r²SCAN run on LaPrAl2O6 (I-42m), neutral O vacancy defect (remark: 4f moments left out) finished: neutral vacancy formation energy E_f for the highest-electronegativity element = 6.75 eV, total magnetic moment difference (cell with one vacancy minus perfect cell) = 0.00 Bohr magnetons
HSEsol run on Fr2AgBiBr6 (Fm-3m), neutral Br vacancy defect finished: neutral vacancy formation energy E_f for the highest-electronegativity element = 2.35 eV, total magnetic moment difference (cell with one vacancy minus perfect cell) = 1 Bohr magnetons
r²SCAN run on ThFe2GeC (Cmcm), neutral C vacancy defect finished: neutral vacancy formation energy E_f for the highest-electronegativity element = 1.72 eV, total magnetic moment difference (cell with one vacancy minus perfect cell) = 0.00 Bohr magnetons
r²SCAN run on Zr7B8N3 (P-3m1), neutral N vacancy defect finished: neutral vacancy formation energy E_f for the highest-electronegativity element = 3.28 eV, total magnetic moment difference (cell with one vacancy minus perfect cell) = 0.00 Bohr magnetons